r²SCAN gives a (100) slab of MgFeIr4Ga2 (P4/mmm, tetragonal) (FeIr2Ga termination above MgIr2Ga and, on the other side, MgIr2Ga termination above FeIr2Ga) a surface energy γ̄ (mean of top and bottom surfaces) of 2.10 J m⁻² and a mean direction-averaged surface stress (tensile positive) of 3.9 N/m.
r²SCAN predicts that a (012) slab of Ti3WB4 (Pm, monoclinic) (2 B termination above TiW and, on the other side, 2 B termination above 2 Ti) has a surface energy γ̄ (mean of top and bottom surfaces) of 3.16 J m⁻² and a mean direction-averaged surface stress (tensile positive) of 3.2 N/m.
r²SCAN gives a (11-1) slab of quadruple perovskite BiMn7O12 (Cm, monoclinic) (2 O termination above Mn4O2 and, on the other side, 2 O termination above O and Bi) a surface energy γ̄ (mean of top and bottom surfaces) of 1.04 J m⁻² and a mean direction-averaged surface stress (tensile positive) of 2.7 N/m.
r²SCAN predicts that the (100) surface of ScRh3 (Pm-3m) (ending in ScRh over 2 Rh and, on the other side, ending in 2 Rh over ScRh) has a surface energy γ̄ (mean of top and bottom surfaces) of 2.37 J m⁻² and a mean direction-averaged surface stress (tensile positive) of 2.6 N/m.